| formula | space group | system | method | remark | result |
|---|---|---|---|---|---|
| bare, unpassivated amorphous HfO$_{2}$ | - | surface Hf atom (bonded to 5 O, and to O of the adsorbate; 1.9 Å below the adsorbate-free surface's top heavy atom) beside reacted EtOH (split into C2H5O (on Hf) and H (on O)), surface coverage 0.84 nm⁻² | r2SCAN ΔSCF on r2SCAN+rVV10 geometries | its lab check passed, but had no case like this; one small patch, and a learned potential made the glass; other products may be lower; less sure for a transition metal in a compound | Hf 4f7/2 relative binding energy (substrate line set to zero) -0.19 eV; Hf 4f7/2 CLS in the initial-state approximation, relative to the substrate peak -0.27 eV; Hf 4f7/2 XPS shift due to final-state effects, measured from the substrate's own peak 0.08 eV |
| diamond (carbon) | - | Al-vacancy complex ($\mathrm{Al_{C}}$–$\mathrm{V_{C}}$), net magnetization 1 μB (q = -2), 0 μB (q = -3) | hybrid DFT (HSE06) | an unsure charge correction | configuration coordinate displacement ΔQ for the -2/-3 transition 0.24 amu^½ Å; maximum atomic displacement between charge states -2 and -3 0.02 Å |
| amorphous Ga-Zn oxide (Ga:Zn = 5:1) | - | Ga atom (bonded to 4 O; 3.81 Å from the defect) at interstitial H (charge -1; as H on metal; nearest metals Zn at 1.7 Å, Ga at 1.7 Å, Zn at 2.8 Å, Ga at 3.1 Å and Ga at 3.1 Å) | DFT (r2SCAN) | such values missed their lab check; a learned potential made the glass; usually not the lowest form at this charge | ⁷¹Ga quadrupolar coupling constant C_Q -17.4 MHz; EFG tensor asymmetry 0.69 |
| amorphous multicomponent oxide with In, Ga and Zn cations in a mole ratio of 1:1:2 | - | O atom (bonded to 2 In and 2 Zn; 3.63 Å from the defect) at two interstitial H from a split H2 (charge 0; as one H on metal and a hydroxyl; the metals nearest to either H are Zn at 1.6 Å, Zn at 2.5 Å, In at 2.6 Å, In at 2.6 Å and In at 2.8 Å) | DFT (r2SCAN) | such values missed their lab check; a learned potential made the glass | C_Q(¹⁷O) -1.84 MHz; EFG tensor asymmetry 0.29 |
| copper | #225 | interstitial N paired with Ni substituting for Cu, supercell, N$_{sites}$ = 108 | RPBE on rescaled r2SCAN geometries | not checked against measurements; only an order of magnitude, with no vibrational entropy | log₁₀ K$_{pair}$ at 100 °C (dilute-limit equilibrium ratio of pair concentration to the product of isolated-solute concentrations, all per host atom) 5.2; log₁₀ K$_{pair}$ at 400 °C (dilute-limit equilibrium ratio of pair concentration to the product of isolated-solute concentrations, all per host atom) 3.2 |
| zinc-blende ZnS | #216 | Pb incorporated on the Zn sublattice, net magnetization 0 μB (q = +2), 1 μB (q = +1) | DD-r2SCAN | such values missed their lab check | relaxation energy in charge state +2, from the equilibrium geometry of charge state +1 0.54 eV; Huang–Rhys factor in charge state +2, starting from the geometry of charge state +1 16; ħΩ (charge +2, +2/+1 configuration coordinate) 32 meV; relaxation energy in charge state +1, from the equilibrium geometry of charge state +2 0.63 eV; Huang–Rhys factor in charge state +1, starting from the geometry of charge state +2 19; ħΩ (charge +1, +2/+1 configuration coordinate) 31 meV |
| mono-F-terminated Ge(111), one F per top-layer Ge | - | etch step (*Ge)3GeF + HCl(g) → (*Ge)2GeClF + *GeH (HCl breaking the Ge-Ge back bond), surface area of 1.25 nm² per cell | transition-state theory on rev-vdW-DF2//r2SCAN+rVV10 | r2SCAN+rVV10 missed its lab check on barriers | log10 of the gas-surface reaction rate per open site in s⁻¹ at 1 Torr and 25 °C, gas phase as the initial state -19.0; log10 of the gas-surface reaction rate per open site in s⁻¹ at 1 Torr and 250 °C, gas phase as the initial state -9.7; log10 of the gas-surface reaction rate per open site in s⁻¹ at 1 Torr and 600 °C, gas phase as the initial state -4.6; log10 of the rate constant (s⁻¹) from the adsorbed state at 25 °C -11.2 |
| CF$_{2}$ on H-covered GaN(0001) where H occupies 3/4 of the top-layer Ga atoms | - | coverage 0.95 per nm², reacted: CHF2 (with H from the surface, on Ga) | RPBE-D3//r2SCAN+rVV10 | not checked against measurements; the slab has an unscreened polarization field; other products may be lower | adsorption energy with surface reaction, referenced to the gas-phase molecule (exothermic negative) -2.46 eV |